Simulation summary

crystal, symmetry, case, method, remark, result
Hf₇C₃, R3̄m, "neutral vacancy on the carbon sublattice (site 2 of 2), 30-atom supercell", mTASK, -, density of states within about 0.4 eV of the Fermi level 0.503 states/eV per atom
Ti₅Te, Cmmm, "neutral interstitial oxygen atom, 36-atom supercell", r2SCAN+rVV10, -, density of states within about 0.4 eV of the Fermi level 1.088 states/eV per atom
BaCaAg2Zn2, C2/m, "Mg substituting for Ca, 1 in 4", vdW-DF3-opt2, -, density of states within about 0.4 eV of the Fermi level 0.594 states/eV per atom
InIrY₂, P4/mmm, "neutral vacancy on the iridium sublattice, 32-atom supercell", HSE06, -, density of states within about 0.4 eV of the Fermi level 0.421 states/eV per atom
Pd₁₄FeTa, P4/mmm, -, r2SCAN, -, density of states within about 0.4 eV of the Fermi level 0.890 states/eV per atom; spin polarisation near the Fermi level -13.91 %; largest spin moment on one atom 3.508 μB
HfTaFe4, F-43m, -, rSCAN, -, density of states within about 0.4 eV of the Fermi level 0.725 states/eV per atom; spin polarisation near the Fermi level -0.92 %; largest spin moment on one atom 2.306 μB
CrTi₅C₂N₄, P1, "neutral interstitial hydrogen atom, 24-atom supercell", optPBE-vdW, -, density of states within about 0.4 eV of the Fermi level 0.397 states/eV per atom; spin polarisation near the Fermi level 0.15 %; net spin moment of the cell 3.456 μB; largest spin moment on one atom 1.948 μB
A15 CoV₃, -, "substitutional palladium impurity at the cobalt site, sublattice concentration 1/8", HISS, "doubtful: the average over energy may be far from the value at the Fermi level itself, and can even change the other way", density of states within about 0.4 eV of the Fermi level 0.547 states/eV per atom
FeCaB, P4/nmm, "neutral interstitial boron, 24-atom supercell", PBEsol, -, density of states within about 0.4 eV of the Fermi level 0.773 states/eV per atom; spin polarisation near the Fermi level -27.15 %; net spin moment of the cell 6.095 μB; largest spin moment on one atom 0.800 μB
SnHgCu₂SeTe₃, Cm, -, rMS-RPBEl, -, density of states within about 0.4 eV of the Fermi level 0.138 states/eV per atom
CoY₂MgC, P4/mmm, -, r2SCAN, -, density of states within about 0.4 eV of the Fermi level 0.546 states/eV per atom
Zr3Ti5Si8, Pm, -, r2SCAN, -, density of states within about 0.4 eV of the Fermi level 0.351 states/eV per atom
GaMo₄Te₄S₄, I4̄m2, -, PBEsol, -, density of states within about 0.4 eV of the Fermi level 0.606 states/eV per atom; spin polarisation near the Fermi level -5.90 %; largest spin moment on one atom 0.123 μB
Ir₅TiMg₂B₂, P4/mbm, -, optB88-vdW, doubtful, density of states within about 0.4 eV of the Fermi level 0.232 states/eV per atom
ScSrSb, I4/mmm, "substitutional titanium impurity at the scandium site, sublattice concentration 1/10", r2SCAN+rVV10, -, density of states within about 0.4 eV of the Fermi level 0.659 states/eV per atom; spin polarisation near the Fermi level 30.32 %; net spin moment of the cell 9.468 μB; largest spin moment on one atom 1.950 μB
Ga₄Pd₈Y, C2/m, "substitutional mercury impurity at the gallium site, sublattice concentration 1/8", vdW-DF-C09, -, density of states within about 0.4 eV of the Fermi level 0.404 states/eV per atom
WOF3, -, sheet, HSE03, -, density of states within about 0.4 eV of the Fermi level 0.460 states/eV per atom
Rh₂Ba₃O₇, I4/mmm, -, r2SCAN, -, density of states within about 0.4 eV of the Fermi level 0.513 states/eV per atom; spin polarisation near the Fermi level -55.17 %; largest spin moment on one atom 0.715 μB
AgFeRh4Al2, P4/mmm, -, HSE06, -, density of states within about 0.4 eV of the Fermi level 0.253 states/eV per atom; spin polarisation near the Fermi level -27.73 %; largest spin moment on one atom 3.693 μB
CuZr₄N₂, P2₁/m, -, vdW-DF, -, density of states within about 0.4 eV of the Fermi level 0.516 states/eV per atom
Ru₂BaO₈, P1̄, "substitutional nitrogen impurity at the oxygen site (site 3 of 3), sublattice concentration 1/24", r2SCAN+rVV10, -, density of states within about 0.4 eV of the Fermi level 0.379 states/eV per atom; spin polarisation near the Fermi level 83.65 %; net spin moment of the cell 5 μB; largest spin moment on one atom 0.469 μB
La2Zn2In3, P21/m, -, r2SCAN+SOC, -, density of states within about 0.4 eV of the Fermi level 0.410 states/eV per atom
La2Pt3Al4Sn, P-4m2, "Ga substituting for Sn, 1 in 4", r2SCAN, -, density of states within about 0.4 eV of the Fermi level 0.567 states/eV per atom
TiTaIr2Co4, Pmm2, "neutral Ta-on-Ti antisite, 32-atom cell", rev-vdW-DF2, -, density of states within about 0.4 eV of the Fermi level 0.988 states/eV per atom
GaV₃C₂, P6₃/mmc, -, r2SCAN, -, density of states within about 0.4 eV of the Fermi level 0.520 states/eV per atom
Hf4VC5, I4/mmm, -, mTASK, -, density of states within about 0.4 eV of the Fermi level 0.258 states/eV per atom
GaIn₈Ca₂, Cmmm, "substitutional tin impurity at the indium site (site 3 of 3), sublattice concentration 1/24", N12, -, density of states within about 0.4 eV of the Fermi level 0.463 states/eV per atom
VAuNi4, F-43m, -, PBEsol, "doubtful: the average over energy may be far from the value at the Fermi level itself, and can even change the other way", density of states within about 0.4 eV of the Fermi level 1.165 states/eV per atom
GaPt₅As, P4/mmm, -, HSE06, -, density of states within about 0.4 eV of the Fermi level 0.127 states/eV per atom
AgPd₁₄Hf, P4/mmm, -, r2SCAN, -, density of states within about 0.4 eV of the Fermi level 1.050 states/eV per atom
ZnPdMgBa, R3m, -, AM05, -, density of states within about 0.4 eV of the Fermi level 0.563 states/eV per atom
PtCo₂RuSi₂, P4mm, -, PBEsol, -, density of states within about 0.4 eV of the Fermi level 0.881 states/eV per atom; spin polarisation near the Fermi level -11.33 %; largest spin moment on one atom 0.596 μB